[HSE06 on r2SCAN geometries] amorphous InGaZnO4 cooled from the melt at 270 K/ps, O atom (bonded to 1 In and 2 Ga; 3.38 Å from the defect) at an O vacancy (charge +2; the missing O was bonded to 3 In and 1 Ga; nearest metals In at 2.2 Å, In at 2.3 Å, Ga at 2.3 Å, In at 2.7 Å and In at 3.4 Å) (remark: such values missed their lab check; a learned potential made the glass; the structure isn't a minimum in HSE06): C_Q (e²qQ/h) of ¹⁷O = 6.01 MHz
[LDA] α-PbO2-type polymorph of TiO2 with 2 Al-for-Ti and 2 Cl-for-O substitutions in 8 f.u., lowest-energy config. found, stress σ = 0 (remark: the same calculation in r2SCAN+rVV10 missed its lab check; the α-PbO2-type cell is partly reconstructed; these methods wrongly put other TiO2 phases below rutile; the α-PbO2-type cell's phonons weren't tested): total energy with respect to the rutile phase = -34.5 meV per formula unit
[r2SCAN] Si dangling bond (backed by three N) with P in place of the Si near the interface of Si3N4 on the polar faces of GaN, Si3N4/GaN interface #2 (N-polar, (000-1)), 1.0 Å on the amorphous Si3N4 side (remark: one site in one model; the glass itself may hold the carrier; a nearby site is lower; a lower state of another sort isn't counted; the same calculation in HSE06 missed its lab check): Fermi level position above the GaN VBM where the stable charge state changes between +2 and 0 = 0.83 eV
[RPBE] interstitial boron at the coincidence boundary between NiAl(110) and the Ta-terminated (0001) surface of WC-type TaN, 1 solute per 1.51 nm², 13:20 surface unit cell match, twist angle 16.1°, TaN strain 1.5% and -0.6% (remark: the same calculation in r2SCAN missed its lab check; an idealized interface, with no sites tried inside the TaN; the conductor would break within itself first): ΔW_sep per solute atom (Rice-Wang), solute on the TaN fracture surface, negative for embrittlement = 0.25 eV